F-adsorbed Ir(100) (θ = 13.6 F/nm², initially adsorbate-free surface), reaction F(g) → F(surface), 1.18 nm^2 surface supercell
functional: r2SCAN+rVV10
remark: this method missed its lab check
coverage-averaged reaction energy, 0 → this coverage: -3.58 eV

rutile tin dioxide (#136), Sb–vacancy defect pair (Sb_Sn–V_Sn), charge -2, spin 1/2, about C1 symmetry, nucleus: Sn with 6 O at 2.06 to 2.07 Å, 3.56 Å from the atom with the most spin
functional: PBEsol on HSE06 geometries
remark: not fully relaxed; the isotropic part lacks core polarization
isotropic ¹¹⁹Sn hyperfine coupling constant A_iso: 36.9 MHz
anisotropic ¹¹⁹Sn hyperfine coupling constant b (A∥ = a + 2b): -0.95 MHz

the reaction TaH2(NH3)Cp2* → TaH2Cp2* + NH3* on N-terminated ε-TaN(10-11)
functional: harmonic transition-state theory on RPBE//rev-vdW-DF2
remark: an adsorbate's ring lies on the surface, and has nearly left its metal
log10 k_fwd (s⁻¹) at 200 °C: 11.0
log10 k_fwd (s⁻¹) at 300 °C: 11.8
log10 k_fwd (s⁻¹) at 400 °C: 12.3
log10 of the reverse rate constant in s⁻¹ at 300 °C, per site at unit coverages: 0.8

dissociation of adsorbed SiHF3 into adsorbed SiHF2 and adsorbed F on the Si-terminated (021) surface of ZrSi2 (c < a < b setting)
functional: r2SCAN+rVV10//rev-vdW-DF2
remark: not checked against measurements
ΔrE for separately adsorbed species: -0.83 eV

2H-MoS2 (P63/mmc), O on S's site, 2H polytype, at the measured lattice, charge 0, C3v symmetry
functional: GGA-PBEsol
mean O–Mo distance (defect O to 3 Mo neighbours): 2.060 Å

otherwise clean adatom-terminated Ge(111)(2×2), reaction CH3* + H* → CH4(g) (recombinative desorption) at an adatom and the nearest rest atom (Ge-CH3 and Ge-H), periodic surface cell, 1.66 nm²
functional: RPBE//r2SCAN+rVV10
remark: not checked against measurements
reaction energy with products at infinite separation: -0.25 eV
reaction energy with products still adsorbed: -0.19 eV
desorption energy of the volatile product: -0.07 eV

As dangling bond (back-bonded to two Ga) near the Al2O3/As-terminated GaAs(001) interface, 0.7 Å into the GaAs from interface 1, the upper As-terminated (001) face of GaAs against Al2O3, total charge 0, reaction: among the atoms of As• + HCl, a step that breaks Cl-H and forms As-H and Al-Cl
functional: r²SCAN
remark: one path at one site in one model; a more direct path may be much lower; not checked against measurements
ETS − E(DB⁰) − E(HCl, gas): 0.75 eV

orthorhombic dimolybdenum carbide (#60), interstitial F diffusion, along [001], the fastest diffusion direction
functional: PBEsol + harmonic transition-state theory on rescaled r2SCAN geometries and vibrations
remark: not checked against measurements
log10 diffusivity (m²/s, T = 100 °C): -11.3
log10 diffusivity (m²/s, T = 400 °C): -9.4
log10 diffusivity (m²/s, T = 800 °C): -8.6
activation energy for diffusion from the Arrhenius slope at 400 °C: 0.30 eV
log10 of the diffusion pre-exponential factor D0 (m²/s) at 400 °C: -7.2

adsorbate-free Cu(100) surface, ordered monolayer of the thiol C11H25NS (R-SH → RS* + ½ H2, R = 11-aminoundecyl), 2-molecule cell, 4.51 molecules/nm²
functional: BEEF-vdW on rev-vdW-DF2 geometries
remark: this kind of calculation missed its lab check; without the metal adatoms that real thiolates bind; such changes were mostly too negative
work function difference (coated minus uncoated): -2.00 eV

α-quartz SiO2 (P3221), Mg on Si's site next to P on Si's site, net spin 1 μB at charge -2 and 0 μB at charge -3
functional: HSE
remark: one charge is never the lowest (negative U); the pair isn't bound at some charges; an unsure charge correction
mass-weighted atomic displacement between the relaxed -2 and -3 charge states: 6.36 amu^½ Å
largest shift in atomic position between the relaxed -2 and -3 charge states: 1.12 Å

wurtzite aluminum nitride, Ti–H defect pair (Ti_Al–H_i), charge -1, spin 1/2, about Cs symmetry, nucleus: H with 1 Ti at 1.73 Å and 2 Al at 1.79 Å, part of the defect, 1.73 Å from the atom with the most spin
functional: r2SCAN on HSE06 geometries
isotropic ¹H HFCC a_iso: -20.8 MHz
electron–nuclear dipolar coupling A_dip of ¹H (A∥ = A_iso + 2A_dip): 11.9 MHz
site spin magnetisation (Voronoi-cell integration): 0.041 electrons

alpha-Al2O3 (R-3c), interstitial C, charge -2, no free-carrier scattering, 1e20 defects/cm³
functional: r2SCAN + T-matrix and Boltzmann transport
remark: this method missed its lab check on dopants that give free carriers; the defect's scattering is probably a little low
mean defect scattering rate of 2 THz phonons: 2.5 ns⁻¹
mean defect scattering rate of 3 THz phonons: 22 ns⁻¹
mean defect scattering rate of 4 THz phonons: 200 ns⁻¹
mean defect scattering rate of 6 THz phonons: 210 ns⁻¹
mean defect scattering rate of 8 THz phonons: 190 ns⁻¹
mean defect scattering rate of 12 THz phonons: 210 ns⁻¹

amorphous In-Zn oxide (In:Zn = 1:3), In atom (bonded to 5 O; to 6 O without the defect; 2.38 Å from the defect) at an O vacancy holding one H (charge +1; as H on metal; the missing O was bonded to 1 In and 3 Zn; nearest metals Zn at 2.0 Å, Zn at 2.1 Å, In at 2.4 Å, Zn at 2.8 Å and Zn at 3.4 Å)
functional: LAK on r2SCAN geometries
remark: such values missed their lab check, which had only other elements; a learned potential made the glass
C_Q(¹¹⁵In): -322 MHz

MgF2(110), reaction Mg* + 2 F* + 2 PEt3(g) → Mg vacancy + MgF2(PEt3)2(g) at a top Mg atom (originally bonded to 5 F), 1.58 nm² cell
functional: RPBE//r2SCAN+rVV10
remark: not checked against measurements
overall reaction energy, normalised to the number of atoms removed: 2.99 eV

gaseous SnCl3(OtBu), name: (tert-butoxo)trichlorotin
functional: binary-encounter-Bethe (BEB) theory on G0W0 levels//ωB97X-D3(BJ)
remark: not checked against measurements
total ionization cross section at an incident electron energy of 12 eV: 0.163 Å²
total ionization cross section at an incident electron energy of 15 eV: 2.79 Å²
total ionization cross section at an incident electron energy of 20 eV: 8.97 Å²
total ionization cross section at an incident electron energy of 30 eV: 17.7 Å²
total ionization cross section at an incident electron energy of 50 eV: 24.7 Å²
total ionization cross section at an incident electron energy of 70 eV: 26.1 Å²

β-Si3N4(0001) with 6.0 NH2/nm² and 6.0 NH/nm², band of the Si-N stretch of NH2 bonded to Si (mixed with the motion of the slab's own bonds; 6 modes per cell) at the reacting site before the step N-MoF5* + NH3 → N-MoF4(NH2)* + HF (earlier: MoF6 binds at N-H and loses F as HF; one surface proton had also moved), supercell cross-section 1.5 nm²
functional: GGA-PBEsol
bond length averaged over the stretching bonds: 1.720 Å

zinc-blende GaP (F-43m), Zn on Ga's site next to a vacancy of P, charge 0, atom: Ga with 3 P at 2.39 to 2.47 Å and 1 Ga at 3.07 Å, 2.0 Å from the defect
functional: r2SCAN ΔSCF
remark: such values missed their lab check, which had only other elements; one k-point can split like atoms by about 0.3 eV
binding-energy shift of the Ga 2p photoemission peak from its position in the defect-free material: -0.18 eV
initial-state component of the gallium 2p XPS chemical shift, referenced to the defect-free host: -0.01 eV
screening contribution to the Ga 2p binding-energy shift with respect to the pristine crystal: -0.17 eV

the reaction SiF4* → SiF3* + F* on Si-terminated NbSi2(10-12) precovered with 5.2 Cl per nm², 1.53 nm² cell
functional: optB88-vdW//rev-vdW-DF2
remark: not checked against measurements
ΔrE for separately adsorbed species: -0.31 eV

a-InGaZnO4 (cooling rate 3 K/ps), Ga atom (bonded to 4 O; 3.13 Å from the defect) at an O vacancy (charge +2; the missing O was bonded to 1 In and 1 Ga; nearest metals In at 2.3 Å, Zn at 2.9 Å, Ga at 3.1 Å, In at 3.2 Å and In at 3.3 Å)
functional: LAK on r2SCAN geometries
remark: such values missed their lab check; a learned potential made the glass; includes a lasting rearrangement of the glass
gallium-71 quadrupolar coupling C_Q: 21.7 MHz

4H-SiC (P63mc), Ag on Si's site, 4H polytype, charge 0, spin 3/2, on the hexagonal site of Si, about C3v symmetry, nucleus: Si with 4 C at 1.85 to 1.88 Å, 3.12 Å from the atom with the most spin, mean of 3 alike
functional: HSE
remark: the isotropic part lacks core polarization
isotropic hyperfine interaction with the ²⁹Si nucleus: 5.00 MHz
axial spin-dipolar term b of the ²⁹Si A-tensor (A∥ = a_iso + 2b): -0.18 MHz

bare Mo(110) slab, surface Mo atom (bonded to 10 Mo, and to Si of the adsorbate; level with the adsorbate-free surface's top heavy atom) beside intact adsorbed SiCl2, θ = 0.89 nm⁻²
functional: r2SCAN ΔSCF on r2SCAN+rVV10 geometries
remark: its lab check passed, but had no case like this; at best metastable, as a reacted form is lower
Mo 3d5/2 BE (vs. EF, one-point calibration to experiment): 227.62 eV
ΔEB(Mo 3d5/2) relative to the substrate line: -0.28 eV
Mo 3d5/2 CLS in the initial-state approximation, relative to the substrate peak: -0.21 eV
core-hole screening contribution to the Mo 3d5/2 BE shift relative to the substrate signal: -0.07 eV

reaction Ru(CH2CHCHCH2)(PhEt)* + O* → Ru(CH2CHCHCH2)* + cyclo[C(CH2CH3)CH(O)CHCHCHCH]* on Ru(10-15) precovered with 5.9 O per nm², 1.69 nm² cell, PhEt: ethylbenzene
functional: harmonic transition-state theory on r2SCAN+rVV10//rev-vdW-DF2
remark: the same calculation in rev-vdW-DF2 missed its lab check on clean surfaces' barriers; the layer rearranges into a higher form than its reference, and a lower one may exist; the search may have missed a lower arrangement of the layer; only an estimate, as no saddle converged; may be too fast, as any rise to the separated fragments isn't counted
log10 of the forward reaction rate per site in s⁻¹ at unit coverages and 200 °C: -3.4
log10 of the forward reaction rate per site in s⁻¹ at unit coverages and 300 °C: -0.5
log10 of the forward reaction rate per site in s⁻¹ at unit coverages and 400 °C: 1.5

protonolysis reaction PtClF(CO)2(g) + HF(g) → PtF2(CO)2(g) + HCl(g)
functional: CCSD(T)//ωB97X-D3(BJ)
remark: the same calculation in ωB97M-V missed its lab check on transition metals' reaction enthalpies
reaction enthalpy ΔHr (298 K): 68.8 kJ mol⁻¹

zinc-blende ZnSe, vacancy–H defect pair (V_Se–H_i), charge -1, C2v symmetry, local vibrational mode: the highest of 3, an asymmetric Zn-H-Zn stretch
functional: HSE06 at r2SCAN's lattice
remark: the cell may be too small; rough, as the stretch pulls hard on its neighbours
harmonic frequency calculated in the 64-atom host supercell with one k-point: 1417 1/cm

amorphous Ga-Zn mixed oxide with a molar Ga-to-Zn ratio of 5:1, O atom (neighbours Ga at 1.85 Å (which has 4 O), Ga at 1.87 Å (5 O), Zn at 2.08 Å (4 O)), pristine, quenched model 2, 1 eV broadening, energies calibrated against the measured ZnO peak
functional: LAK with a full core hole on r2SCAN geometries
remark: not checked against measurements; a learned potential made the glass
O K-edge XAS peak cross-section (1st of 2 peaks): 1.24 Mb
O K-edge absorption cross section at the 2nd of 2 peaks: 1.04 Mb

gaseous S(NMe2)2, name: bis(dimethylamido)sulfur
functional: binary-encounter-Bethe (BEB) theory on Hartree-Fock orbitals with an ωB97M-V threshold
remark: this method missed its lab check
total electron ionization (EI) cross-section maximum: 18.8 Å²

additional titanium atom in the amorphous NbN matrix, relaxed from the largest voids, site-averaged
functional: r²SCAN
remark: this method missed its lab check; a learned potential made the glass; some hops end in hardly any well; an estimate, as the glass settled further at some sites; the glass settled further at some sites; single hops understate the barrier to diffusion
solution energy at the saddle point of the lowest-barrier hop, relative to bulk Ti: 0.09 eV

the transition state of the gas-phase ligand exchange MoBr4 + SiH(CH3)3 → MoHBr3 + SiBr(CH3)3, triplet path
functional: ωB97X-D3(BJ)
d(Si–Br) of the forming bond: 2.73 Å
forming-bond Si-Br Mayer BO: 0.38

Li_Ta in a-Ta40W35Si25, averaged over sites
functional: PBEsol on r2SCAN geometries
remark: not checked against measurements; a learned potential made the glass; only 2 sites gave a value; sites were chosen for an easy hop of the host's atom
solute–vacancy binding energy for an adjacent Ta vacancy (positive = attraction): 0.20 eV
Em into a neighbouring V_Ta: 0.20 eV
vacancy-assisted diffusion activation energy measured from the Ta self-diffusion value (difference of migration barriers, less the binding to the vacancy): -0.88 eV

amorphous HfO2 between TiN(001) electrodes, O atom (bonded to 3 Hf at 1.99 to 2.31 Å; 2.7 Å from the defect's centre; 4.0 Å into the amorphous HfO2 from the electrode's outer plane) at interstitial O (1.9 Å into the amorphous HfO2 from the electrode's outer plane) in a stack
functional: r2SCAN ΔSCF
remark: atoms' shifts narrowly missed their lab check; one small model of the interface; the stack has a lower, rebuilt form; includes a wider rearrangement of the stack; atoms move off their sites
O 1s CLS vs. the same atom with the defect absent: -0.31 eV

monoclinic hafnium oxide (#14), Nb–S defect pair (Nb_Hf–S_O), charge state +1, at the O site coordinated by 3 Hf at 2.04–2.14 Å
functional: r²SCAN
partial charge q from Bader analysis of one O atom 2.2 Å away from the defect center, the lower in signed value of 2 types there: -1.32 e
O Bader charge averaged over 2 atoms of the type with the higher signed value among 2 types 2.2 Å from the defect center: -1.24 e
net atomic charge from Bader analysis for one O atom 2.3 Å from the center of the defect: -1.31 e
net atomic charge from Bader analysis for one O atom 2.9 Å from the center of the defect: -1.29 e
partial charge q from Bader analysis of one Hf atom 3.0 Å away from the defect center, the lower in signed value of 2 types there: 2.59 e
q_Bader(Hf) for one atom 3.0 Å from the defect center (higher of 2 distinct values at this distance): 2.65 e

adsorbed SiH3SiH2 on Rh(211) with preadsorbed Si at 3.7 atoms/nm², cell cross-section 1.07 nm^2
functional: rev-vdW-DF2
remark: this method missed its lab check on clean surfaces; a bond is so stretched that an adsorbate may be little more than its pieces; a pose with a barely broken bond is lower; an adsorbed state may be short-lived; the clean surface was searched harder than the layer
shift in adsorption energy vs. the clean surface (positive if weaker): 0.14 eV